## loss of H⁺ from the neutral complex [Sn(H2PO4)(OH)3(H2O)2] to give [Sn(HPO4)(OH)3(H2O)2]⁻ in water, ligand, in any protonation state: phosphate
r²SCAN-D4/SMD//B3LYP-D4 with 12 explicit outer waters results
remark: the same calculation in ωB97M-V/SMD missed its lab check; the method's mean absolute error on like measurements is 2.6 log units
pKa value at 25 °C: 1.5

## the aqueous equilibrium [Pd(C2HO4)(H2O)3]⁺ ⇌ [Pd(C2O4)(H2O)2] + H2O + H⁺, ligand, in any protonation state: oxalate
r²SCAN-D4/SMD//B3LYP-D4 with no outer waters and a literature proton hydration energy results
remark: the same calculation in ωB97M-V/SMD missed its lab check; the method's mean absolute error on like measurements is 4.0 log units
pKa value at 25 °C: -8.4

## the aqueous equilibrium [Fe(H3SiO4)(H2O)5]⁺ ⇌ [Fe(H3SiO4)(OH)(H2O)4] + H⁺, ligand, in any protonation state: silicate
ωB97M-V/SMD//B3LYP-D4 with 12 explicit outer waters results
remark: this method missed its lab check; the method's mean absolute error on like measurements is 1.6 log units
pKa value at 25 °C: 9.5
standard Gibbs energy of reaction (ΔrG°) at 25 °C: 54.4 kJ/mol

## loss of H⁺ from the neutral complex [As(C3H3O4)(OH)2] to give [As(C3H2O4)(OH)2]⁻ in water, ligand, in any protonation state: malonate
PBE0-D3(BJ)/SMD//B3LYP-D4 with 12 explicit outer waters results
remark: the same calculation in ωB97M-V/SMD missed its lab check; the method's mean absolute error on like measurements is 2.2 log units
pKa value at 25 °C: 0.9

## [Cu(C2H3N3)2(H2O)3]²⁺(aq) ⇌ [Cu(C2H2N3)(C2H3N3)(H2O)3]⁺(aq) + H⁺(aq), ligand, in any protonation state: 1,2,4-triazole
PBE0-D3(BJ)/SMD//B3LYP-D4 with 12 explicit outer waters results
remark: the same calculation in ωB97M-V/SMD missed its lab check; the method's mean absolute error on like measurements is 2.2 log units
pKa value at 25 °C: 2.3

## the aqueous equilibrium [Bi(CH3N5)(OH)(H2O)5]²⁺ ⇌ [Bi(CH3N5)(OH)2(H2O)3]⁺ + H2O + H⁺, ligand, in any protonation state: 5-aminotetrazolate
ωB97M-V/C-PCM//B3LYP-D4 with no outer waters and a literature proton hydration energy results
remark: the same calculation in ωB97M-V/SMD missed its lab check
pKa value at 25 °C: -3.8

## the aqueous equilibrium [As(C3H2O4)(OH)4]⁻ ⇌ [AsO2(C3H2O4)(OH)]²⁻ + H2O + H⁺, ligand, in any protonation state: malonate
ωB97M-V/SMD//B3LYP-D4 with 12 explicit outer waters results
remark: this method missed its lab check; the method's mean absolute error on like measurements is 1.6 log units
pKa value at 25 °C: 7.1
standard Gibbs energy of reaction (ΔrG°) at 25 °C: 40.6 kJ/mol

## [Ce(C6H6O7)(H2O)6]⁺(aq) = [Ce(C6H5O7)(H2O)6](aq) + H⁺(aq), ligand, in any protonation state: citrate
LC-ωPBE-D3(BJ)/SMD//B3LYP-D4 with no outer waters and a literature proton hydration energy results
remark: the same calculation in ωB97M-V/SMD missed its lab check; the method's mean absolute error on like measurements is 4.1 log units
pKa value at 25 °C: 5.7

## aqueous ionization of [La(C6H6O7)(H2O)7]⁺ to [La(C6H5O7)(H2O)6] and H⁺ accompanied by H2O loss, ligand, in any protonation state: citrate
r²SCAN-D4/SMD//B3LYP-D4 with no outer waters and a literature proton hydration energy results
remark: the same calculation in ωB97M-V/SMD missed its lab check; the method's mean absolute error on like measurements is 4.0 log units
pKa value at 25 °C: 2.5

## [Y(C2H4NO2)(H2O)6]²⁺(aq) ⇌ [Y(C2H4NO2)(OH)(H2O)5]⁺(aq) + H⁺(aq), ligand, in any protonation state: glycinate
LC-ωPBE-D3(BJ)/SMD//B3LYP-D4 with no outer waters and a literature proton hydration energy results
remark: the same calculation in ωB97M-V/SMD missed its lab check; the method's mean absolute error on like measurements is 4.1 log units
pKa value at 25 °C: 10.5

## the aqueous equilibrium [Ce(C4H5O6)(H2O)6]³⁺ ⇌ [Ce(C4H4O6)(H2O)6]²⁺ + H⁺, ligand, in any protonation state: L-tartrate
PBE0-D3(BJ)/SMD//B3LYP-D4 with no outer waters and a literature proton hydration energy results
remark: the same calculation in ωB97M-V/SMD missed its lab check; the method's mean absolute error on like measurements is 4.1 log units
pKa value at 25 °C: -3.2

## reaction [Ag(NO3)(H2O)3] ⇌ [Ag(NO3)(OH)]⁻ + 2 H2O + H⁺ in aqueous solution, ligand, in any protonation state: nitrate
PBE0-D3(BJ)/SMD//B3LYP-D4 with no outer waters and a literature proton hydration energy results
remark: the same calculation in ωB97M-V/SMD missed its lab check; the method's mean absolute error on like measurements is 4.1 log units
pKa value at 25 °C: 10.6

## equilibrium [Ag(C2O4)(H2O)2]⁻ ⇌ [Ag(C2O4)(OH)]²⁻ + H2O + H⁺ in aqueous solution, ligand, in any protonation state: oxalate
ωB97M-V/C-PCM//B3LYP-D4 with no outer waters and a literature proton hydration energy results
remark: the same calculation in ωB97M-V/SMD missed its lab check
pKa value at 25 °C: 13.2

## [Pd(HSO4)(H2O)3]⁺(aq) = [Pd(SO4)(H2O)3](aq) + H⁺(aq), ligand, in any protonation state: sulfate
r²SCAN-D4/SMD//B3LYP-D4 with 12 explicit outer waters results
remark: the same calculation in ωB97M-V/SMD missed its lab check; the method's mean absolute error on like measurements is 2.6 log units; a species often fell apart among outer waters
pKa value at 25 °C: -6.7

## reaction [Sc(C6H5O2)(H2O)6]²⁺ ⇌ [Sc(C6H4O2)(H2O)4]⁺ + 2 H2O + H⁺ in aqueous solution, ligand, in any protonation state: catecholate
r²SCAN-D4/SMD//B3LYP-D4 with no outer waters and a literature proton hydration energy results
remark: the same calculation in ωB97M-V/SMD missed its lab check; the method's mean absolute error on like measurements is 4.0 log units
pKa value at 25 °C: -2.7

## the aqueous equilibrium [Sc(SO4)(H2O)5]⁺ + H2O ⇌ [Sc(SO4)(OH)(H2O)5] + H⁺, ligand, in any protonation state: sulfate
ωB97M-V/SMD//B3LYP-D4 with 12 explicit outer waters plus a DLPNO-CCSD(T) correction found without them results
remark: the same calculation in ωB97M-V/SMD missed its lab check; the method's mean absolute error on like measurements is 1.9 log units
pKa value at 25 °C: 8.6

## the aqueous equilibrium [Bi(C2H5NO2)(OH)(H2O)3]²⁺ + H2O ⇌ [Bi(C2H4NO2)(OH)(H2O)4]⁺ + H⁺, ligand, in any protonation state: glycinate
r²SCAN-D4/SMD//B3LYP-D4 with 12 explicit outer waters results
remark: the same calculation in ωB97M-V/SMD missed its lab check; the method's mean absolute error on like measurements is 2.6 log units
pKa value at 25 °C: 1.5

## reaction [Sc(C5H7O2)(H2O)5]²⁺ ⇌ [Sc(C5H7O2)(OH)(H2O)3]⁺ + H2O + H⁺ in aqueous solution, ligand, in any protonation state: acetylacetonate
ωB97M-V/C-PCM//B3LYP-D4 with no outer waters and a literature proton hydration energy results
remark: the same calculation in ωB97M-V/SMD missed its lab check
pKa value at 25 °C: -1.9

## loss of H⁺ from the neutral complex [Hf(H3SiO4)2(OH)2(H2O)2] to give [Hf(H3SiO4)2(OH)3(H2O)]⁻ in water, ligand, in any protonation state: silicate
PBE0-D3(BJ)/SMD//B3LYP-D4 with 12 explicit outer waters results
remark: the same calculation in ωB97M-V/SMD missed its lab check; the method's mean absolute error on like measurements is 2.2 log units
pKa value at 25 °C: 4.3